Simulation summary

r2SCAN + spin-orbit coupling + Boltzmann transport with a constant mean free path gives cubic Ta (space group Im-3m, No. 229) (r2SCAN structure) (remark: the same calculation in r2SCAN missed its lab check) an apparent carrier concentration from the magnitude of the mean Hall coefficient at 295 K of 6.63 ×10²² cm⁻³ and a Hall mobility μ<sub>H</sub> at 295 K per nanometer of mean free path of 2.16 cm2/V·s.

DFT (r2SCAN) gives an In atom (bonded to 5 O and 1 H; to 6 O without the defect; 1.80 Å from the defect) at an O vacancy holding two H (charge 0; as two H on metals; the missing O was bonded to 3 In and 1 Zn; nearest metals In at 2.1 Å, Zn at 2.1 Å, In at 2.2 Å, In at 2.6 Å and Zn at 2.9 Å) in a-InZnO (In:Zn = 1:3) (remark: not checked against measurements; a learned potential made the glass; with the core hole its sign may differ) an initial-state In 1s core-level binding energy shift relative to the In average in the defect-free film of -0.02 eV and an initial-state In 1s core-level binding energy shift relative to the same atom in the defect-free structure of 0.10 eV.

r2SCAN+rVV10//rev-vdW-DF2 predicts that the reaction NiCp2* → Ni(cyclo[CCHCHCHCH])(Cp)* + H* on Ni/Si-terminated NiSi(111) precovered with 2.6 H per nm² (1.54 nm² cell) (remark: the same calculation in rev-vdW-DF2 missed its lab check on clean surfaces' barriers; any barrier to entering the layer is left out) has a transition-state level on the energy profile, with the gas-phase reactant as zero of -0.48 eV.

DFT (r2SCAN) gives an In atom (neighbours O at 2.12, 2.18, 2.21 and 2.31 Å; H at 1.74 Å; nearest metal Ga at 3.02 Å; 1.74 Å from the defect) at an O vacancy holding one H (charge -1; as H on metal; the missing O was bonded to 2 In and 1 Ga; nearest metals Ga at 1.5 Å, In at 1.7 Å, In at 2.3 Å, Ga at 3.8 Å and In at 3.9 Å) in amorphous In-Ga-Zn-O (In:Ga:Zn = 2:1:1) (remark: not checked against measurements; a learned potential made the glass; metals trap two of the electrons, and in HSE06 such forms are almost never as stable as charge +1; without the cell's charged background, about 0.2 eV higher per unit of positive charge; with the core hole its sign may differ) an initial-state In 1s core-level binding energy shift relative to the In average in the defect-free film of 0.26 eV and an initial-state In 1s core-level binding energy shift relative to the same atom in the defect-free structure of 0.16 eV.